formula & space group & case & theory & remark & isotropic ⁹¹Zr HFCC [MHz] \\
\hline
ordered Hf0.5Zr0.5O2 & #7 & Ta atom occupying a Hf lattice site adjacent to a C atom occupying an O lattice site (TaHf–CO), polar orthorhombic phase, Hf and Zr in alternate (001) planes, charge 0, spin 1/2, on the O site with 2 Hf and 1 Zr at a mean 2.11 Å, about C1 symmetry, nucleus: Zr with 6 O at 2.04 to 2.30 Å and 1 C at 2.26 Å, 2.26 Å from the atom with the most spin & r2SCAN on HSE06 geometries & hardly checked against measurements for such a metal; this charge is never the stable one; the isotropic part is numerically unsure by about 3 MHz; the isotropic part lacks core polarization; in a test radical the isotropic part was over 25% off the all-electron value & 5.78 \\